First-principles data

Calculations on neutral V(Pd) in CaPd2Ga3 in P6/mmm (36-atom host supercell, chemical potentials taken from the elemental phases) with hybrid DFT (HSE06) (remark: doubtful: it includes the strain energy of another functional's geometry) yield a defect formation enthalpy ΔHf of 1.93 eV.
With DFT (r2SCAN), we obtain for a NiAu2(001) slab in C2/m (6.7 Å thin film) a workfunction of 4.95 eV.
With DFT (r2SCAN), we obtain for a Sb3Te2(11-20) slab in R-3m (10.5 Å thin film) a workfunction of 4.79 eV.
Calculations on a (010)-oriented slab of Sc3In2Se6 (about 12 Å thick, orientation given in the ordered crystal's axes, with gallium in place of the outermost indium) with DFT (PBEsol) yield a workfunction of 5.08 eV.
With DFT (r2SCAN), we obtain for neutral Vac(Co) (7-fold site) in V4Co5Sb5 in I-4 (28-site supercell) a computed largest Eg near the Fermi energy of 0.321 eV and a computed electronic gap between occupied and empty levels of 0.321 eV.
Calculations on an Y3Fe4Ga4(001) slab in I-43m (10.9 Å thin film) with DFT (LDA) (remark: doubtful: it includes the strain energy of another functional's geometry) yield a γ_surf of 1.87 J/m^2.
With DFT (LDA), we obtain for Sc2Te3 in R-3c (remark: doubtful: it includes the strain energy of another functional's geometry) a ΔEf of -1.18 eV atom⁻¹.
With DFT (r2SCAN), we obtain for a BaZn2Bi2(100) slab in I4/mmm (5.0 Å thin film) a D(E) averaged from about 0.2 eV below to about 0.2 eV above EF of 0.633 states/eV per atom.
With MS1, we obtain for Cr3Pd in Pm-3n a D(E) averaged from about 0.4 eV below to about 0.4 eV above EF of 1.331 states/eV per atom.
Calculations on a neutral Si vacancy in Sr5Si2Bi in I4/mcm (32-atom cell, from the pure elements) with vdW-DF3-opt2 (remark: doubtful: it includes the strain energy of another functional's geometry) yield a defect formation enthalpy ΔHf of 2.07 eV.
With hybrid DFT (HSE06), we obtain for a neutral Rh vacancy (next to 2 In and 10 Rh) in Rh7In in Fm-3m (32-atom cell) a D(E) averaged from about 0.4 eV below to about 0.4 eV above EF of 0.724 states/eV per atom.
With SCAN, we obtain for Si(Ge) in HfCoGe in P4/nmm (sublattice concentration 1/8) (remark: doubtful: it includes the strain energy of another functional's geometry) a substitutional energy of -0.43 eV.